Computed values

- monoclinic Li2CdSnS3Se (Cm): DFT-PBEsol calculated band-gap energy 1.6 eV
- tetragonal aluminum phosphide (AlP) (P4_2/mnm), +1.5% [001] uniaxial strain: GW (G₀W₀@r2SCAN) calculated band-gap energy 2.6 eV [experiment: unstrained AlP (F-43m): band gap = 2.52 eV (0 K, indirect)]
- CaMg2H6 (P4/mmm), +2.4% biaxial strain in the (110) plane: DD-RSH-CAM calculated band-gap energy 4.6 eV
- RuNiCuGa (F-43m): rVV10 calculated band-gap energy 0.0 eV